DFT results

[r2SCAN+rVV10] amorphous SnO2 network, reaction Sn-O + NH3 → Sn-NH2 + H-O of one molecule with one Sn-O bond, in the pre-reactive complex formed at one typical 2.06 Å bond, where the Sn to be attacked has 5 O neighbours in the host and the leaving O binds 3 Sn at 119° and 131° to that bond (remark: a learned potential made the glass; other bonds change too): Sn–O distance for the scissile bond (attacked to departing atom) = 2.11 Å, distance between the attacked Sn and the N of the molecule = 2.18 Å, N(molecule)–H(transferred) distance = 1.02 Å, internuclear distance r from the migrating H to the leaving-group O = 2.26 Å
[r2SCAN+rVV10] amorphous ZnSnO3, reaction Sn-O + H2O → Sn-OH + H-O of one molecule with one Sn-O bond, at one 2.02 Å bond picked for a low transition state, with the attacked Sn bonded to 5 O, and the leaving O to 1 Zn and 2 Sn at angles of 117° and 141° to the bond, in the product (remark: a learned potential made the glass; other bonds change too): Sn–O distance for the scissile bond (attacked to departing atom) = 3.26 Å, distance between the attacked Sn and the O of the molecule = 2.21 Å, O(molecule)–H(transferred) distance = 1.55 Å, internuclear distance r from the migrating H to the leaving-group O = 0.99 Å